Calculated properties

C at the asymmetric 31° grain boundary (-5 -3 4)/(-3 2 1) in θ-CuAl2, lowest arrangement found, 1.81 solute atoms per nm²; RPBE (remark: not checked against measurements); ⟨E_seg⟩ per solute atom (from its most stable bulk CuAl2 site, negative if bound): -0.69 eV